Calculated properties

gas-phase ion-pair formation e⁻ + Ti(OMe)4(AsH3) → Ti(OMe)3(AsH3)⁺ + OCH3⁻ + e⁻
functional: r2SCAN-D4//ωB97X-D3(BJ)
remark: not checked against measurements
thermochemical threshold energy at 0 K: 7.77 eV

gas-phase dissociative ionization e⁻ + Zr(OMe)4(OMe2) → Zr(OMe)4 + Me2O⁺ + 2 e⁻
functional: r2SCAN-D4//ωB97X-D3(BJ)
remark: not checked against measurements
thermochemical threshold energy at 0 K: 9.91 eV

the gas-phase dissociative electron attachment e⁻ + Ti(vinyl)(NMe2)3 → Ti(NMe2)3 + C2H3⁻
functional: ωB97M-V//ωB97X-D3(BJ)
remark: not checked against measurements
thermochemical threshold energy at 0 K: 2.38 eV

gas-phase dissociative ionization e⁻ + Zr(tBu)(OMe)3 → Zr(tBu)(OMe)2⁺ + OCH3 + 2 e⁻
functional: PBE0-D3(BJ)//ωB97X-D3(BJ)
remark: not checked against measurements
thermochemical threshold energy at 0 K: 10.25 eV

gas-phase dissociative electron attachment e⁻ + MoCpH(CO) → MoCpH⁻ + CO
functional: CCSD(T)//ωB97X-D3(BJ)
remark: not checked against measurements; some of this molecule's thresholds have a large triples correction
thermochemical threshold energy at 0 K: 0.96 eV

gas-phase ion-pair formation e⁻ + Hf(allyl)(NMe2)3 → Hf(allyl)(NMe2)2⁺ + NMe2⁻ + e⁻
functional: B2GP-PLYP-D3(BJ)//ωB97X-D3(BJ)
remark: not checked against measurements
thermochemical threshold energy at 0 K: 8.50 eV

the gas-phase ion-pair formation e⁻ + MoO2(NH2)(iPr-amd) → MoO(NH2)(iPr-amd)⁺ + O⁻ + e⁻, iPr-amd: N,N'-diisopropylacetamidinato
functional: r2SCAN-D4//ωB97X-D3(BJ)
remark: not checked against measurements
thermochemical threshold energy at 0 K: 10.28 eV

gas-phase dissociative ionization e⁻ + GeH3(NHtBu) → GeH2(NHtBu) + H⁺ + 2 e⁻
functional: CCSD(T)//ωB97X-D3(BJ)
remark: not checked against measurements
thermochemical threshold energy at 0 K: 17.04 eV

the gas-phase dissociative ionization e⁻ + ZrCp(OH)2 → Zr(OH)2⁺ + Cp + 2 e⁻
functional: CCSD(T)//ωB97X-D3(BJ)
remark: not checked against measurements
thermochemical threshold energy at 0 K: 10.88 eV

gas-phase dissociative ionization e⁻ + HfH(NMe2)2 → Hf(NMe2)2⁺ + H + 2 e⁻
functional: CCSD(T)//ωB97X-D3(BJ)
remark: not checked against measurements
thermochemical threshold energy at 0 K: 8.77 eV

gas-phase dissociative electron attachment e⁻ + SiI(OMe)3 → SiI(OMe)2⁻ + OCH3
functional: CCSD(T)//ωB97X-D3(BJ)
remark: not checked against measurements
thermochemical threshold energy at 0 K: 2.80 eV

the gas-phase dissociative electron attachment e⁻ + Si(NiPr2) → Si + NiPr2⁻
functional: CCSD(T)//ωB97X-D3(BJ)
remark: not checked against measurements
thermochemical threshold energy at 0 K: 3.06 eV